DFT results

We ran r2SCAN molecular dynamics on the recoil ejection of Hf from the surface of amorphous HfO2 with 6.7 OH per nm², then with OH replaced by Cl at 1.7 per nm² (kick along the outward normal to the Hf atom, which has 6 Hf-O and 1 Hf-Cl bonds to the surface and lies 3.57 Å below the highest atom, 1.19 nm² cell at 0 K, one trajectory after a recoil of 12.68 eV) (remark: may be off, as the trajectory didn't conserve energy well; a learned potential made the glass) and found that its HfCl(OH)3 exit angle relative to the normal as it clears the surface is 6 °, its lateral kinetic energy of HfCl(OH)3 as it clears the surface is 0.00 eV, its rotation-vibration kinetic energy of the HfCl(OH)3 fragment as it breaks free of the surface is 1.60 eV, its total kinetic energy of the slab atoms at the moment the HfCl(OH)3 comes clear is 1.73 eV and its greatest atomic displacement in the substrate at the instant the recoiling HfCl(OH)3 escapes is 2.30 Å.